First-principles data

## ScOs (B$_{2}$) structure at a richness in osmium of 0.7
PBE (five facets) results
Φ$_{avg}$: 2.84 eV
average surface stress σ$_{s}$: -0.195 N/m

## NiAl (B$_{2}$) structure at a richness in aluminum of 1
DFT (PBE) results
Φ$_{avg}$: 4.53 eV

## YZn (B$_{2}$) structure at a richness in zinc of 0.8
DFT (PBE) results
Φ$_{avg}$: 3.38 eV
average surface stress σ$_{s}$: 0.732 N/m